Computed values

orthorhombic Zr₂SeS₃ (Pmn2₁) by r²SCAN+rVV10 => rms displacement at 298 K (S, a) 0.086 Å, rms displacement at 298 K (S, b) 0.093 Å, rms displacement at 298 K (S, c) 0.097 Å
LiCu(SO4)F (C2/c) by r²SCAN => rms displacement at 298 K (F, a) 0.092 Å, rms displacement at 298 K (F, b) 0.112 Å, rms displacement at 298 K (F, c) 0.107 Å
β-Al₂SrO₄ (P6₃) by r²SCAN => rms displacement at 298 K (Sr, c) 0.098 Å, rms displacement at 298 K (Sr, perpendicular to c) 0.096 Å, rms displacement at 298 K (Al, c) 0.080 Å, rms displacement at 298 K (Al, perpendicular to c) 0.073 Å, rms displacement at 298 K (O, c) 0.116 Å, rms displacement at 298 K (O, perpendicular to c) 0.101 Å
triclinic CdLiBO₃ (P1̄) by r²SCAN => rms displacement at 298 K (Li, a) 0.101 Å, rms displacement at 298 K (Li, b) 0.098 Å, rms displacement at 298 K (Li, c) 0.122 Å, rms displacement at 298 K (Cd, a) 0.095 Å, rms displacement at 298 K (Cd, b) 0.092 Å, rms displacement at 298 K (Cd, c) 0.099 Å
orthorhombic Ta₂Ba₂TeO₁₀ (Pbca) by r²SCAN => rms displacement at 298 K (Te, a) 0.056 Å, rms displacement at 298 K (Te, b) 0.074 Å, rms displacement at 298 K (Te, c) 0.058 Å, rms displacement at 298 K (O, a) 0.085 Å, rms displacement at 298 K (O, b) 0.093 Å, rms displacement at 298 K (O, c) 0.091 Å
monoclinic Sr₂PtRuO₆ (strontium platinum ruthenium oxide) (C2/m) by r²SCAN => rms displacement at 298 K (Sr, a) 0.088 Å, rms displacement at 298 K (Sr, b) 0.092 Å, rms displacement at 298 K (Sr, c) 0.081 Å, rms displacement at 298 K (Pt, a) 0.067 Å, rms displacement at 298 K (Pt, b) 0.057 Å, rms displacement at 298 K (Pt, c) 0.058 Å
monoclinic FeTaO₄ (iron tantalum oxide) (P2/c) by r²SCAN+U => rms displacement at 298 K (O, a) 0.072 Å, rms displacement at 298 K (O, b) 0.072 Å, rms displacement at 298 K (O, c) 0.069 Å
monoclinic Ba₂Cu₂Cd₂S₅ (barium copper cadmium sulfide) (C2/m) by r²SCAN => rms displacement at 298 K (Ba, a) 0.107 Å, rms displacement at 298 K (Ba, b) 0.093 Å, rms displacement at 298 K (Ba, c) 0.125 Å, rms displacement at 298 K (Cu, a) 0.159 Å, rms displacement at 298 K (Cu, b) 0.123 Å, rms displacement at 298 K (Cu, c) 0.139 Å
orthorhombic RbSF₅ (Pnma) by r²SCAN => rms displacement at 298 K (Rb, a) 0.214 Å, rms displacement at 298 K (Rb, b) 0.193 Å, rms displacement at 298 K (Rb, c) 0.178 Å, rms displacement at 298 K (S, a) 0.170 Å, rms displacement at 298 K (S, b) 0.181 Å, rms displacement at 298 K (S, c) 0.160 Å
CuGeO3 (P21/c) by r²SCAN => rms displacement at 298 K (Cu, a) 0.069 Å, rms displacement at 298 K (Cu, b) 0.084 Å, rms displacement at 298 K (Cu, c) 0.072 Å, rms displacement at 298 K (Ge, a) 0.057 Å, rms displacement at 298 K (Ge, b) 0.060 Å, rms displacement at 298 K (Ge, c) 0.056 Å
triclinic Mn₃Al₂Si₃ (manganese aluminum silicide) (P1̄) by r²SCAN => rms displacement at 298 K (Mn, a) 0.063 Å, rms displacement at 298 K (Mn, b) 0.065 Å, rms displacement at 298 K (Mn, c) 0.065 Å, rms displacement at 298 K (Al, a) 0.084 Å, rms displacement at 298 K (Al, b) 0.075 Å, rms displacement at 298 K (Al, c) 0.106 Å
NASICON-type SrZr₄P₆O₂₄ by r²SCAN => rms displacement at 298 K (Sr, c) 0.071 Å, rms displacement at 298 K (Sr, perpendicular to c) 0.214 Å, rms displacement at 298 K (Zr, c) 0.065 Å, rms displacement at 298 K (Zr, perpendicular to c) 0.073 Å, rms displacement at 298 K (P, c) 0.079 Å, rms displacement at 298 K (P, perpendicular to c) 0.074 Å